DFT results

Task: estimate the r2SCAN meta-GGA result for the (11-21)[1-100] symmetric tilt grain boundary of hcp Hf.
Answer: shortest Hf–Hf interatomic distance 2.97 angstrom

Task: estimate the r2SCAN meta-GGA result for the (-121) twin boundary of monoclinic HfO2.
Answer: minimum Hf-Hf distance 3.19 angstrom, shortest hafnium-oxygen distance 1.94 angstrom and minimum O-O distance 2.33 angstrom